Simulation summary

1. S_Al at the Σ3 (112)[1-10] STGB in CsCl-type NiAl, most stable site, one solute atom per 0.80 nm²: r2SCAN minimum S-Ni distance from the solute 2.22 Å, minimum S-Al distance from the solute 2.60 Å, Bader charge on the S solute atom -0.96 e, Voronoi polyhedral volume of the S solute atom 11.7 Å³
2. S_Al substitutional defect at the coincidence-site interface of NiAl(110) and Ta-terminated WC-structured TaN(0001), most stable site, one solute atom per 1.51 nm², matched at 13:20 surface cells, rotated by 16.1°, TaN strained by 1.5% and -0.6%: r2SCAN (remark: an idealized interface, with no sites tried inside the TaN) minimum S-Ni distance from the solute 2.17 Å, minimum S-Ta distance from the solute 2.50 Å, minimum S-Al distance from the solute 2.73 Å, Bader charge on the S solute atom -0.98 e, Voronoi polyhedral volume of the S solute atom 10.5 Å³